Calculated properties

At the ωB97X-D3(BJ) level, the transition state of the gas-phase abstraction SiH(N(CH3)2)3 + CH3 → Si(N(CH3)2)3 + CH4 (on the doublet surface) shows a length of the breaking Si–H bond of 1.64 angstrom, a Mayer bond order of the scissile silicon–hydrogen bond of 0.69, a r_C–H (forming bond) of 1.54 angstrom and a Mayer bond order of the developing carbon–hydrogen bond of 0.35.